First-principles data

PBE+D3(BJ) predicts that P substituting for S in Zr2Pt3S2Se8 [P-3m1] (1 in 6) has a lattice parameter a of 3.722 angstrom, a lattice constant c of 26.53 angstrom, a ⟨d⟩ from the doped site to its 3 NNs of 2.561 angstrom and a ΔV_atom/V_atom of -1.178 %. GGA-PBE predicts that Rb substituting for Cs in CsLiSO4 [P63] (1 in 4) has a lattice parameter a of 5.466 angstrom, a lattice constant c of 9.026 angstrom, a ⟨d⟩ from the doped site to its 9 NNs of 3.158 angstrom and a ΔV_atom/V_atom of -1.681 %.